Simulation summary

At the r2SCAN level, an O atom (bonded to 1 In and 3 Zn; 3.15 Å from the defect) at an O vacancy holding one H (charge -1; as H on metal; the missing O was bonded to 1 In and 3 Zn; nearest metals In at 1.9 Å, Zn at 1.9 Å, Zn at 2.3 Å, Zn at 2.4 Å and Zn at 3.6 Å) in a-InZnO (In:Zn = 1:2) (remark: not checked against measurements; a learned potential made the glass; it may ionize in a larger cell; metals trap two of the electrons, and in HSE06 such forms are almost never as stable as charge +1; without the cell's charged background, about 0.2 eV higher per unit of positive charge; with the core hole its sign may differ) shows an initial-state ΔBE(O 1s) vs. the O mean in the defect-free film of -0.20 eV and an initial-state contribution to the O 1s binding energy shift, referenced to the same atom with no defect present of 0.17 eV.
At the r2SCAN level, an O atom (bonded to 2 In and 2 Zn; 3.66 Å from the defect) at interstitial H (charge -1; as a hydroxyl; nearest metals Zn at 2.5 Å, Zn at 2.6 Å, Ga at 2.7 Å, Zn at 2.8 Å and Ga at 3.2 Å) in InGaZnO4 (amorphous, quench rate = 3 K/ps) (remark: not checked against measurements; a learned potential made the glass; metals trap two of the electrons, and in HSE06 such forms are almost never as stable as charge +1; includes a lasting rearrangement of the glass; without the cell's charged background, about 0.2 eV higher per unit of positive charge; with the core hole its sign may differ) shows an initial-state ΔBE(O 1s) vs. the O mean in the defect-free film of -0.59 eV and an initial-state contribution to the O 1s binding energy shift, referenced to the same atom with no defect present of -0.11 eV.
At the r2SCAN level, an O atom (bonded to 3 Ga; 3.08 Å from the defect) at an O vacancy holding one H (charge -1; as H on metal; the missing O was bonded to 2 Ga and 2 Zn; nearest metals Ga at 1.4 Å, Ga at 1.7 Å, Ga at 2.1 Å, Ga at 3.0 Å and Ga at 3.6 Å) in amorphous Ga-Zn oxide (Ga:Zn = 5:1) (remark: not checked against measurements; a learned potential made the glass; metals trap two of the electrons, and in HSE06 such forms are almost never as stable as charge +1; without the cell's charged background, about 0.2 eV higher per unit of positive charge; with the core hole its sign may differ) shows an initial-state ΔBE(O 1s) vs. the O mean in the defect-free film of -0.01 eV and an initial-state contribution to the O 1s binding energy shift, referenced to the same atom with no defect present of -0.40 eV.
According to r2SCAN, an O atom (bonded to 1 In and 2 Ga; 3.44 Å from the defect) at interstitial H (charge -1; as a hydroxyl; nearest metals Zn at 2.5 Å, In at 2.7 Å, In at 2.7 Å, In at 2.9 Å and Ga at 3.1 Å) in a-In–Ga–Zn–O with cation ratio In:Ga:Zn = 4:2:3 (remark: not checked against measurements; a learned potential made the glass; it may ionize in a larger cell; metals trap two of the electrons, and in HSE06 such forms are almost never as stable as charge +1; without the cell's charged background, about 0.2 eV higher per unit of positive charge; with the core hole its sign may differ) has an initial-state ΔBE(O 1s) vs. the O mean in the defect-free film of 0.29 eV and an initial-state contribution to the O 1s binding energy shift, referenced to the same atom with no defect present of -0.12 eV.
According to r2SCAN, an O atom (bonded to 1 Ga and 2 Zn; to 1 Ga and 3 Zn without the defect; 1.80 Å from the defect) at an O vacancy holding one H (charge +1; as H on metal; the missing O was bonded to 1 In, 1 Ga and 2 Zn; nearest metals Ga at 1.8 Å, Zn at 1.9 Å, In at 2.4 Å, Zn at 2.6 Å and Ga at 3.6 Å) in a-In–Ga–Zn–O with cation ratio In:Ga:Zn = 1:3:2 (remark: not checked against measurements; a learned potential made the glass; without the cell's charged background, about 0.2 eV higher per unit of positive charge; with the core hole its sign may differ) has an initial-state ΔBE(O 1s) vs. the O mean in the defect-free film of -0.11 eV and an initial-state contribution to the O 1s binding energy shift, referenced to the same atom with no defect present of 0.32 eV.
According to r2SCAN, an O atom (bonded to 1 In and 3 Zn; 3.73 Å from the defect) at interstitial H (charge -1; as a hydroxyl; nearest metals Zn at 2.2 Å, In at 2.4 Å, Zn at 2.5 Å, In at 2.6 Å and Zn at 2.6 Å) in a-InZnO (In:Zn = 1:3) (remark: not checked against measurements; a learned potential made the glass; it may ionize in a larger cell; metals trap two of the electrons, and in HSE06 such forms are almost never as stable as charge +1; includes a lasting rearrangement of the glass; without the cell's charged background, about 0.2 eV higher per unit of positive charge; with the core hole its sign may differ) has an initial-state ΔBE(O 1s) vs. the O mean in the defect-free film of -0.03 eV and an initial-state contribution to the O 1s binding energy shift, referenced to the same atom with no defect present of -0.09 eV.
According to r2SCAN, an O atom (bonded to 4 In; 2.93 Å from the defect) at an O vacancy holding one H (charge +1; as H on metal; the missing O was bonded to 3 In and 1 Zn; nearest metals Zn at 2.0 Å, In at 2.2 Å, In at 2.5 Å, In at 2.5 Å and In at 3.6 Å) in a-In–Ga–Zn–O with cation ratio In:Ga:Zn = 3:1:2 (remark: not checked against measurements; a learned potential made the glass; without the cell's charged background, about 0.2 eV higher per unit of positive charge; with the core hole its sign may differ) has an initial-state ΔBE(O 1s) vs. the O mean in the defect-free film of 0.34 eV and an initial-state contribution to the O 1s binding energy shift, referenced to the same atom with no defect present of 0.22 eV.
According to r2SCAN, an O atom (bonded to 2 In and 1 Ga; 3.64 Å from the defect) at an O vacancy holding one H (charge +1; as H on metal; the missing O was bonded to 4 In; nearest metals In at 2.0 Å, In at 2.3 Å, In at 2.6 Å, In at 2.7 Å and Ga at 3.4 Å) in a-In–Ga–Zn–O with cation ratio In:Ga:Zn = 10:1:1 (remark: not checked against measurements; a learned potential made the glass; without the cell's charged background, about 0.2 eV higher per unit of positive charge; with the core hole its sign may differ) has an initial-state ΔBE(O 1s) vs. the O mean in the defect-free film of -0.01 eV and an initial-state contribution to the O 1s binding energy shift, referenced to the same atom with no defect present of 0.01 eV.
According to r2SCAN, an O atom (bonded to 4 In; 3.05 Å from the defect) at an O vacancy holding two H (charge 0; as two H on metals; the missing O was bonded to 3 In and 1 Zn; nearest metals In at 2.1 Å, In at 2.1 Å, In at 2.1 Å, In at 3.3 Å and In at 3.8 Å) in a-In–Ga–Zn–O with cation ratio In:Ga:Zn = 4:1:1 (remark: not checked against measurements; a learned potential made the glass; includes a lasting rearrangement of the glass; with the core hole its sign may differ) has an initial-state ΔBE(O 1s) vs. the O mean in the defect-free film of 0.00 eV and an initial-state contribution to the O 1s binding energy shift, referenced to the same atom with no defect present of -0.07 eV.
According to r2SCAN, an O atom (bonded to 1 In, 1 Ga and 1 Zn; 3.82 Å from the defect) at interstitial H (charge -1; as a hydroxyl; nearest metals In at 2.6 Å, Zn at 2.6 Å, In at 2.6 Å, In at 2.6 Å and Zn at 2.7 Å) in amorphous In-Ga-Zn oxide (In:Ga:Zn = 2:1:1) (remark: not checked against measurements; a learned potential made the glass; it may ionize in a larger cell; metals trap two of the electrons, and in HSE06 such forms are almost never as stable as charge +1; without the cell's charged background, about 0.2 eV higher per unit of positive charge; with the core hole its sign may differ) has an initial-state ΔBE(O 1s) vs. the O mean in the defect-free film of -0.45 eV and an initial-state contribution to the O 1s binding energy shift, referenced to the same atom with no defect present of -0.06 eV.
According to r2SCAN, an O atom (bonded to 1 In and 3 Zn; 2.78 Å from the defect) at an O vacancy holding two H (charge 0; as two H on metals; the missing O was bonded to 3 In; nearest metals In at 2.0 Å, In at 2.4 Å, In at 2.5 Å, In at 2.6 Å and In at 3.1 Å) in a-In–Ga–Zn–O with cation ratio In:Ga:Zn = 5:1:6 (remark: not checked against measurements; a learned potential made the glass; includes a lasting rearrangement of the glass; with the core hole its sign may differ) has an initial-state ΔBE(O 1s) vs. the O mean in the defect-free film of 0.19 eV and an initial-state contribution to the O 1s binding energy shift, referenced to the same atom with no defect present of -0.31 eV.
At the r2SCAN level, an O atom (bonded to 1 In, 1 Ga and 1 Zn; to 1 In, 1 Ga and 2 Zn without the defect; 2.74 Å from the defect) at interstitial H (charge -1; as a hydroxyl; nearest metals Ga at 2.3 Å, Zn at 2.4 Å, Zn at 2.7 Å, Zn at 2.8 Å and In at 3.0 Å) in a-In–Ga–Zn–O with cation ratio In:Ga:Zn = 1:3:6 (remark: not checked against measurements; a learned potential made the glass; metals trap two of the electrons, and in HSE06 such forms are almost never as stable as charge +1; without the cell's charged background, about 0.2 eV higher per unit of positive charge; with the core hole its sign may differ) shows an initial-state ΔBE(O 1s) vs. the O mean in the defect-free film of 0.06 eV and an initial-state contribution to the O 1s binding energy shift, referenced to the same atom with no defect present of 0.13 eV.
According to r2SCAN, an O atom (neighbours In at 2.09 Å (which has 5 O), In at 2.17 Å (5 O), In at 2.19 Å (5 O); 2.44 Å from the defect) at an O vacancy (charge +2; the missing O was bonded to 4 In; nearest metals In at 2.3 Å, In at 2.4 Å, In at 2.5 Å, In at 2.6 Å and In at 3.6 Å) in a-In–Ga–Zn–O with cation ratio In:Ga:Zn = 3:1:1 (remark: not checked against measurements; a learned potential made the glass; without the cell's charged background, about 0.2 eV higher per unit of positive charge; with the core hole its sign may differ) has an initial-state ΔBE(O 1s) vs. the O mean in the defect-free film of 0.41 eV and an initial-state contribution to the O 1s binding energy shift, referenced to the same atom with no defect present of 0.80 eV.
At the r2SCAN level, an O atom (bonded to 1 Ga and 2 Zn; 3.47 Å from the defect) at an O vacancy (charge 0; the missing O was bonded to 1 Ga and 2 Zn; nearest metals Ga at 1.5 Å, Zn at 1.6 Å, Zn at 2.0 Å, Zn at 3.5 Å and Zn at 3.6 Å) in a-In–Ga–Zn–O with cation ratio In:Ga:Zn = 1:1:2 (remark: not checked against measurements; a learned potential made the glass; with the core hole its sign may differ) shows an initial-state ΔBE(O 1s) vs. the O mean in the defect-free film of -0.46 eV and an initial-state contribution to the O 1s binding energy shift, referenced to the same atom with no defect present of 0.13 eV.
According to r2SCAN, an O atom (bonded to 1 In and 3 Zn; 3.43 Å from the defect) at interstitial H (charge -1; as H on metal; nearest metals Zn at 1.6 Å, Zn at 1.7 Å, Zn at 2.7 Å, Zn at 2.8 Å and In at 2.8 Å) in amorphous In-Zn oxide (In:Zn = 1:5) (remark: not checked against measurements; a learned potential made the glass; usually not the lowest form at this charge; without the cell's charged background, about 0.2 eV higher per unit of positive charge; with the core hole its sign may differ) has an initial-state ΔBE(O 1s) vs. the O mean in the defect-free film of 0.51 eV and an initial-state contribution to the O 1s binding energy shift, referenced to the same atom with no defect present of -0.04 eV.
According to PBEsol on r2SCAN geometries, the model's only O atom bonded to one Al, one Hf and one Ti in the amorphous HfO2 in a stack of amorphous HfO2 between Ti3AlC(001) electrodes (remark: atoms' shifts narrowly missed their lab check; one small model of the interface; the stack's own moments are left out; the shift's zero is unsure by a few tenths of an eV) has an initial-state O 1s binding-energy shift (relative to the mean line 3 to 5.5 Å from the metal in the amorphous HfO2) of -0.24 eV.